First-principles data

SiGe (F-43m) with P on 3.7% of the Ge sites (8.7×10²⁰ cm⁻³), ordered alloy, periodic array of neutral dopants, at the undoped r2SCAN lattice by r2SCAN meta-GGA (remark: not checked against measurements) → mean linear lattice strain if the cell were freed -0.195 %, linear lattice strain per dopant density -2.25 Å³, calculated change in the band gap from the dopants' lattice strain alone -0.009 eV
As-site-doped InAs (F-43m) with 5.6×10²⁰ Te atoms per cm³ (3.12% of that sublattice), periodically arranged neutral dopants, cell fixed to the undoped r2SCAN+rVV10 one by r2SCAN meta-GGA (remark: not checked against measurements; rough, as the carriers share unlike valleys) → mean linear lattice strain if the cell were freed 0.430 %, linear lattice strain per dopant density 7.74 Å³, calculated change in the band gap from the dopants' lattice strain alone -0.071 eV
4H-SiC (P63mc) with Bi on 6.25% of the C sites (3.0×10²¹ cm⁻³), periodic array of neutral dopants, site beside 4 Si (hexagonal), at the undoped r2SCAN lattice, site symmetry 3m by r2SCAN meta-GGA (remark: not checked against measurements; another form is close in energy, and other methods may prefer it) → mean linear lattice strain if the cell were freed 2.564 %, lattice strain along c if the cell were freed 3.150 %, lattice strain perpendicular to c if the cell were freed 2.270 %, linear lattice strain per dopant density 8.48 Å³, calculated change in the band gap from the dopants' lattice strain alone -0.040 eV
3C-SiC (F-43m) with Ga on 0.926% of the Si sites (4.5×10²⁰ cm⁻³), periodic array of neutral dopants, at the undoped r2SCAN lattice by r2SCAN meta-GGA (remark: not checked against measurements) → mean linear lattice strain if the cell were freed 0.064 %, linear lattice strain per dopant density 1.43 Å³, calculated change in the band gap from the dopants' lattice strain alone 0.001 eV
SiGe (F-43m) with In on 6.25% of the Ge sites (1.5×10²¹ cm⁻³), ordered alloy, periodic array of neutral dopants, at the undoped r2SCAN lattice by r2SCAN meta-GGA (remark: not checked against measurements) → mean linear lattice strain if the cell were freed 0.510 %, linear lattice strain per dopant density 3.48 Å³, calculated change in the band gap from the dopants' lattice strain alone 0.024 eV
β polymorph of Ga2O3 (C2/m) with 6.3×10²⁰ hafnium atoms per cm³ in place of 1.67% of its gallium atoms, periodic array of neutral dopants, site beside 6 O, at the undoped r2SCAN lattice by r2SCAN meta-GGA (remark: not checked against measurements) → mean linear lattice strain if the cell were freed 0.292 %, lattice strain along a if the cell were freed 0.351 %, lattice strain along b if the cell were freed 0.278 %, lattice strain normal to a and b if the cell were freed 0.248 %, linear lattice strain per dopant density 4.61 Å³, calculated change in the band gap from the dopants' lattice strain alone -0.070 eV
InGaZnO4 (R3m) with Se on 2.78% of the O sites (1.4×10²¹ cm⁻³), crystal with Ga and Zn in separate layers, periodic array of neutral dopants, site beside 1 Ga and 3 Zn, at the undoped r2SCAN lattice, site symmetry m by r2SCAN meta-GGA (remark: not checked against measurements; another form is close in energy, and other methods may prefer it) → mean linear lattice strain if the cell were freed 0.704 %, lattice strain along c if the cell were freed 1.127 %, lattice strain perpendicular to c if the cell were freed 0.492 %, linear lattice strain per dopant density 5.16 Å³, calculated change in the band gap from the dopants' lattice strain alone -0.092 eV
P63mc ZnO containing 1.2×10²¹ cm⁻³ of Be_Zn substitutional defects (2.78% of Zn sites), periodic dopants in charge state q = 0, undoped lattice parameters from r2SCAN by r2SCAN meta-GGA (remark: not checked against measurements) → mean linear lattice strain if the cell were freed -0.469 %, lattice strain along c if the cell were freed -0.465 %, lattice strain perpendicular to c if the cell were freed -0.471 %, linear lattice strain per dopant density -3.99 Å³, calculated change in the band gap from the dopants' lattice strain alone 0.021 eV
phosphorus-doped 2H-WS2 (P63/mmc) at a doping concentration of 2.3×10²¹ cm⁻³ (6.25% of S sites), layered crystal in bulk form, ordered neutral dopants, lattice vectors from the r2SCAN+rVV10-relaxed undoped crystal by r²SCAN+rVV10 (remark: not checked against measurements) → mean linear lattice strain if the cell were freed -0.275 %, lattice strain along c if the cell were freed -1.645 %, lattice strain perpendicular to c if the cell were freed 0.410 %, linear lattice strain per dopant density -1.20 Å³, calculated change in the band gap from the dopants' lattice strain alone -0.091 eV
crystalline InP (F-43m) containing 6.25 Si_P impurities per hundred P sites (1.2×10²¹ cm⁻³), periodically arranged neutral dopants, cell fixed to the undoped r2SCAN+rVV10 one by r2SCAN meta-GGA (remark: not checked against measurements) → mean linear lattice strain if the cell were freed 0.148 %, linear lattice strain per dopant density 1.20 Å³, calculated change in the band gap from the dopants' lattice strain alone -0.026 eV
crystalline GaAs (F-43m) containing 6.25 Sn_Ga impurities per hundred Ga sites (1.4×10²¹ cm⁻³), periodic dopants in charge state q = 0, undoped lattice parameters from r2SCAN by r2SCAN meta-GGA (remark: rough, as the carriers share unlike valleys) → mean linear lattice strain if the cell were freed 0.853 %, linear lattice strain per dopant density 6.21 Å³
SnO2 (P42/mnm) with Mo on 4.17% of the Sn sites (1.1×10²¹ cm⁻³), periodic array of neutral dopants, at the undoped r2SCAN lattice by r2SCAN meta-GGA (remark: not checked against measurements) → mean linear lattice strain if the cell were freed -0.041 %, lattice strain along c if the cell were freed 0.045 %, lattice strain perpendicular to c if the cell were freed -0.084 %, linear lattice strain per dopant density -0.36 Å³, calculated change in the band gap from the dopants' lattice strain alone 0.011 eV
germanium (space group Fd-3m) substitutionally doped with thallium to 6.8×10²⁰ atoms/cm³ (1.56 atomic percent), periodic dopants in charge state q = 0, undoped lattice parameters from r2SCAN by r2SCAN meta-GGA → mean linear lattice strain if the cell were freed 0.301 %, linear lattice strain per dopant density 4.40 Å³
β-Ga2O3 (C2/m) with Mo on 8.33% of the Ga sites (3.2×10²¹ cm⁻³), periodic array of neutral dopants, site beside 6 O, at the undoped r2SCAN lattice by r2SCAN meta-GGA (remark: not checked against measurements) → mean linear lattice strain if the cell were freed 0.765 %, lattice strain along a if the cell were freed 0.791 %, lattice strain along b if the cell were freed 1.027 %, lattice strain normal to a and b if the cell were freed 0.477 %, linear lattice strain per dopant density 2.41 Å³, calculated change in the band gap from the dopants' lattice strain alone -0.178 eV
4H-SiC (P63mc) with Bi on 2.78% of the C sites (1.3×10²¹ cm⁻³), periodic array of neutral dopants, site beside 4 Si (hexagonal), at the undoped r2SCAN lattice, site symmetry 3m by r2SCAN meta-GGA (remark: not checked against measurements; another form is close in energy, and other methods may prefer it) → mean linear lattice strain if the cell were freed 1.139 %, lattice strain along c if the cell were freed 1.185 %, lattice strain perpendicular to c if the cell were freed 1.115 %, linear lattice strain per dopant density 8.47 Å³, calculated change in the band gap from the dopants' lattice strain alone -0.001 eV
crystalline GaAs (F-43m) containing 6.25 Bi_As impurities per hundred As sites (1.4×10²¹ cm⁻³), periodic dopants in charge state q = 0, undoped lattice parameters from r2SCAN by r2SCAN meta-GGA → mean linear lattice strain if the cell were freed 0.741 %, linear lattice strain per dopant density 5.40 Å³
As-site-doped InAs (F-43m) with 2.8×10²⁰ Ge atoms per cm³ (1.56% of that sublattice), periodically arranged neutral dopants, cell fixed to the undoped r2SCAN+rVV10 one by r2SCAN meta-GGA (remark: not checked against measurements) → mean linear lattice strain if the cell were freed 0.008 %, linear lattice strain per dopant density 0.30 Å³, calculated change in the band gap from the dopants' lattice strain alone -0.001 eV
nitrogen-doped 2H-WS2 (P63/mmc) at a doping concentration of 2.3×10²¹ cm⁻³ (6.25% of S sites), layered crystal in bulk form, ordered neutral dopants, lattice vectors from the r2SCAN+rVV10-relaxed undoped crystal by r²SCAN+rVV10 (remark: not checked against measurements) → mean linear lattice strain if the cell were freed -0.389 %, lattice strain along c if the cell were freed -0.407 %, lattice strain perpendicular to c if the cell were freed -0.380 %, linear lattice strain per dopant density -1.69 Å³, calculated change in the band gap from the dopants' lattice strain alone -0.016 eV
antimony-doped Si3Ge (P-4m2) with [Sb_Si] = 1.5×10²¹ cm⁻³ (4.17% of that sublattice), ordered alloy, periodic array of neutral dopants, site beside 2 Si and 2 Ge, at the undoped r2SCAN lattice, site symmetry mm2 by r2SCAN meta-GGA (remark: not checked against measurements; another form is close in energy, and other methods may prefer it; rough, as the carriers share unlike valleys) → mean linear lattice strain if the cell were freed 0.521 %, lattice strain along c if the cell were freed 0.558 %, lattice strain perpendicular to c if the cell were freed 0.502 %, linear lattice strain per dopant density 3.46 Å³, calculated change in the band gap from the dopants' lattice strain alone 0.032 eV
Si3Ge in the P-4m2 structure with 3.12% substitution of Ge by Sb (3.8×10²⁰ cm⁻³), chemically ordered alloy, periodic neutral impurities, r2SCAN lattice of the undoped host by r2SCAN meta-GGA (remark: not checked against measurements; rough, as the carriers share unlike valleys) → mean linear lattice strain if the cell were freed 0.095 %, lattice strain along c if the cell were freed 0.186 %, lattice strain perpendicular to c if the cell were freed 0.049 %, linear lattice strain per dopant density 2.52 Å³, calculated change in the band gap from the dopants' lattice strain alone -0.001 eV
InGaZnO4 (R3m) with Lu on 25% of the In sites (3.1×10²¹ cm⁻³), crystal with Ga and Zn in separate layers, periodic array of neutral dopants, at the undoped r2SCAN lattice by r2SCAN meta-GGA (remark: not checked against measurements) → mean linear lattice strain if the cell were freed 0.142 %, lattice strain along c if the cell were freed -0.332 %, lattice strain perpendicular to c if the cell were freed 0.379 %, linear lattice strain per dopant density 0.46 Å³, calculated change in the band gap from the dopants' lattice strain alone -0.004 eV
β-Ga2O3 (C2/m) with S on 2.78% of the O sites (1.6×10²¹ cm⁻³), periodic array of neutral dopants, site beside 3 Ga (1 of them tetrahedral), at the undoped r2SCAN lattice by r2SCAN meta-GGA (remark: not checked against measurements) → mean linear lattice strain if the cell were freed 0.586 %, lattice strain along a if the cell were freed 0.126 %, lattice strain along b if the cell were freed 0.600 %, lattice strain normal to a and b if the cell were freed 1.031 %, linear lattice strain per dopant density 3.69 Å³, calculated change in the band gap from the dopants' lattice strain alone -0.141 eV
P63mc ZnO containing 2.6×10²¹ cm⁻³ of Ga_Zn substitutional defects (6.25% of Zn sites), periodic dopants in charge state q = 0, undoped lattice parameters from r2SCAN by r2SCAN meta-GGA (remark: not checked against measurements) → mean linear lattice strain if the cell were freed 0.243 %, lattice strain along c if the cell were freed 0.428 %, lattice strain perpendicular to c if the cell were freed 0.150 %, linear lattice strain per dopant density 0.92 Å³, calculated change in the band gap from the dopants' lattice strain alone -0.014 eV
nitrogen-doped 2H-MoSe2 (P63/mmc) at a doping concentration of 2.0×10²¹ cm⁻³ (6.25% of Se sites), layered crystal in bulk form, ordered neutral dopants, lattice vectors from the r2SCAN+rVV10-relaxed undoped crystal by r²SCAN+rVV10 (remark: not checked against measurements) → mean linear lattice strain if the cell were freed -0.486 %, lattice strain along c if the cell were freed -0.021 %, lattice strain perpendicular to c if the cell were freed -0.719 %, linear lattice strain per dopant density -2.41 Å³, calculated change in the band gap from the dopants' lattice strain alone 0.011 eV